Crystal  Symmetry  System  Method  Work function [eV]
hexagonal MoP  P6$_3$/mmc, no. 194  (11$\bar{2}$0) surface plane, 8.0 Å thick film  DFT-PBEsol  4.5
orthorhombic PtNiSi$_2$  Pmc2$_1$, no. 26  (010) surface plane, 11.7 Å thick film  DFT-PBE  4.7
VNi2  -  (001) film, about 8 Å thick, with Ag for the outermost Ni  DFT-PBE  4.4
monoclinic Ni$_2$GeSi  P2$_1$/m, no. 11  (010) surface plane, 10.1 Å thick film  DFT (LDA)  4.7